DFT results

Formula	System	Method	Remark	Result
Rh(CO) adsorbed on Rh(111) precovered with 9.9 AlCl per nm²	1.01 nm² cell	optB88-vdW//rev-vdW-DF2	the same calculation in rev-vdW-DF2 missed its lab check on clean surfaces; the surface itself rearranges; the layer rearranges into a higher form than its reference, and a lower one may exist	formation energy (against Rh(s), CH4(g), H2O(g) and H2(g)) 1.95 eV; change in adsorption energy from the clean surface (positive if weaker) 0.03 eV
one Fe atom on free-standing monolayer 1H-MoS2 with a vacancy of one Mo and three of its S neighbours (cut from the upper face)	where it lands from above	r2SCAN+rVV10	-	Bader charge of Fe 0.70 e; Hirshfeld moment of Fe 2.71 μB; net spin moment 2 μB; shortest Fe-S distance 2.21 Å; shortest Fe-Mo distance 3.01 Å